Computed values

r2SCAN+rVV10 with HSE06 band edges predicts that Ni(001) on Zr-ended CaZrO3(010) (orthorhombic perovskite structure) has an n-type barrier height of 2.44 eV.

r2SCAN with HSE06 band edges gives Sb in contact with CdSe(000-1) (remark: this method failed a lab check: a barrier's change between two contacts on one III–V crystal; this method failed a lab check: a barrier's change between two nitrides or other such compounds on Si or Ge) an n-type barrier height of 0.905 eV and a p-type barrier height of 0.509 eV.

r2SCAN+rVV10 with HSE06 band edges gives tetragonal ZnF₂(101) with a fcc Pt(100) overlayer, coincidence cell 4 (remark: this method failed a lab check: a barrier's change between two metals on one substrate) an n-type barrier height of 2.46 eV and a p-type barrier height of 3.70 eV.

r2SCAN+rVV10 with HSE06 band edges gives hexagonal AlN(11-20) with a cementite-type Cr₃C(011) overlayer, coincidence cell 2 (remark: this method failed a lab check: a barrier's change between two metals on one substrate) an n-type barrier height of 2.50 eV and a p-type barrier height of 3.14 eV.

r2SCAN+rVV10 with HSE06 band edges gives Fm-3m YSb(100) on Fm-3m KCl(100), fit 2 (remark: this method failed a lab check: a barrier's change between two metals on one substrate) an n-type barrier height of 2.11 eV and a p-type barrier height of 4.48 eV.

r2SCAN+rVV10 with HSE06 band edges gives palmierite-type Ba₃V₂O₈(0001) with a fcc Ag(111) overlayer (remark: this method failed a lab check: a barrier's change between two metals on one substrate) an n-type barrier height of 2.50 eV and a p-type barrier height of 2.84 eV.

r2SCAN+rVV10 with HSE06 band edges gives Cmcm TiSi2(010) on Fm-3m LiF(100) (remark: this method failed a lab check: a barrier's change between two metals on one substrate) an n-type barrier height of 4.40 eV and a p-type barrier height of 7.45 eV.

r2SCAN+rVV10 with HSE06 band edges predicts that W(110) on a HfO₂(101) (tetragonal zirconia structure) substrate has an n-type barrier height of 2.11 eV.

r2SCAN+rVV10 with HSE06 band edges predicts that Ni(001) on SnO2-ended BaSnO3(001) (cubic perovskite structure) has an n-type barrier height of 0.0152 eV.

r2SCAN with HSE06 band edges predicts that Pd2Si on CdS(000-1) (remark: this method failed a lab check: a barrier's change between two contacts on one III–V crystal; this method failed a lab check: a barrier's change between two nitrides or other such compounds on Si or Ge) has an n-type barrier height of 0.888 eV and a p-type barrier height of 1.28 eV.

r2SCAN+rVV10 with HSE06 band edges gives orthorhombic Ag₃AsS₄(010) with a cubic La(111) overlayer (remark: this method failed a lab check: a barrier's change between two metals on one substrate) an n-type barrier height of 0.551 eV and a p-type barrier height of 1.04 eV.

r2SCAN+rVV10 with HSE06 band edges gives P-3m1 PtSe2(0001) on Fm-3m NaH(100) (remark: this method failed a lab check: a barrier's change between two metals on one substrate) an n-type barrier height of 4.13 eV and a p-type barrier height of 0.762 eV.

r2SCAN+rVV10 with HSE06 band edges predicts that Fm-3m InTe(100) on R-3c Al2O3(01-12) (remark: this method failed a lab check: a barrier's change between two metals on one substrate) has an n-type barrier height of 4.23 eV and a p-type barrier height of 3.96 eV.

r2SCAN+rVV10 with HSE06 band edges predicts that Ni(001) on a ZrO₂(100) (polar orthorhombic hafnia structure) substrate has an n-type barrier height of 1.54 eV. Measurements on Ni on ZrO2 find a Schottky barrier for electrons of 3.2 eV (ALD film on (100) Si, internal photoemission).

r2SCAN+rVV10 with HSE06 band edges predicts that monolayer MoS2 on NbSe2 (remark: this method failed a lab check: a barrier's change between two contacts, against spectra) has an n-type barrier height of 1.40 eV and a p-type barrier height of 0.678 eV.

r2SCAN+rVV10 with HSE06 band edges gives zinc-blende AlSb(110) with a monoclinic Pd₅B₂(100) overlayer (remark: this method failed a lab check: a barrier's change between two metals on one substrate) an n-type barrier height of 1.07 eV and a p-type barrier height of 0.483 eV.